First-principles data

| formula | symmetry | functional | result |
|---|---|---|---|
| C₈H₇CoN₃OS₂ | P-1 | r2SCAN+rVV10 | stiffness coefficient c44 4.5 GPa; stiffness coefficient c55 5.0 GPa; stiffness coefficient c66 8.0 GPa; stiffness coefficient c14 -1.0 GPa; stiffness coefficient c15 4.4 GPa; stiffness coefficient c16 -6.5 GPa |
| Ga₂₉Mn₆ | P-1 | DFT (r2SCAN) | stiffness coefficient c45 1.6 GPa; stiffness coefficient c46 6.7 GPa; stiffness coefficient c56 2.2 GPa |
| Sn6PTe3S2 | C2/m | r2SCAN+rVV10 | stiffness coefficient c11 91.5 GPa; stiffness coefficient c12 31.3 GPa; stiffness coefficient c13 44.1 GPa; stiffness coefficient c22 83.2 GPa; stiffness coefficient c23 41.0 GPa; stiffness coefficient c33 78.2 GPa |
| SmCsP₄O₁₂ | P2₁/c | DFT (r2SCAN) | stiffness coefficient c46 -14.8 GPa |